Calculated properties

clean TiN(100) surface, surface Ti atom (bonded to 5 N, and to O of the adsorbate; 0.1 Å above the adsorbate-free surface's top heavy atom; one of 2 alike) beside intact adsorbed MoO2Cl2, surface concentration Γ = 0.86 nm⁻²; PBEsol ΔSCF on r2SCAN+rVV10 geometries (remark: its lab check passed, but had no case like this; its calibration, in a metal, may not carry over); core-level Ti 2p3/2 binding energy (from the Fermi level, calibrated to one measured line): 455.11 eV